the reaction CH3CH* → CH3C* + H* on Al/Ru-terminated RuAl(110)
functional: optB88-vdW//rev-vdW-DF2
remark: not checked against measurements
ΔE_rxn (species adsorbed separately): -0.81 eV

the reaction RhCp(CO)* → Rh(Cp)* + CO* on Rh(100)
functional: optB88-vdW//rev-vdW-DF2
remark: this method puts whole depositions too far uphill; a ligand is bound by another atom than usual; an adsorbate's ring lies on the surface, and has nearly left its metal
ΔE_rxn (species adsorbed separately): -0.09 eV

NH3* → NH2* + H* on Ir(111) with 1.9 hfac ligands per nm² preadsorbed, 1.61 nm² cell, hfac: hexafluoroacetylacetonate
functional: r2SCAN+rVV10//rev-vdW-DF2
remark: not checked against measurements; the layer rearranges into a higher form than its reference, and a lower one may exist
ΔE_rxn (species adsorbed separately): 0.32 eV

reaction Al(C2H5)(Cp)* → Al(Cp)* + C2H5* on Al-terminated Ni2Al3(10-11)
functional: RPBE//rev-vdW-DF2
remark: this method puts whole depositions too far uphill; an adsorbate's ring lies on the surface, and has nearly left its metal
ΔE_rxn (species adsorbed separately): -0.62 eV

the reaction SiH* → H* + Si* on Ru(0001) precovered with 11.8 F per nm², 1.02 nm² cell
functional: rev-vdW-DF2
remark: not checked against measurements; an adsorbed state may be short-lived
ΔE_rxn (species adsorbed separately): 0.10 eV

the reaction AlH2(dmap)* → AlH2* + dmap* on Al-terminated NiAl(100), dmap: 1-dimethylamino-2-propoxide
functional: optB88-vdW//rev-vdW-DF2
remark: this method puts whole depositions too far uphill
ΔE_rxn (species adsorbed separately): 0.34 eV